Calculated properties

1. K2Ca2PAs [P4mm], Si substituting for As, 1 in 4: HSE06 total spin moment per cell 1 μ_B, max. atomic spin moment ms 0.485 μ_B